First-principles data

Crystal & Method & Remark & Energy of the substitutional Cu above the most stable state of Cu there [eV] & Energy of the pair of substitutional Cu and a vacancy on Ru sites above the most stable state of Cu there [eV] \\
\hline
Cu diffusion along the [1-100] symmetric tilt boundary with a (11-21) boundary plane in hcp Ru & RPBE & the same calculation in r2SCAN missed its lab check & 0.00 & 1.71 \\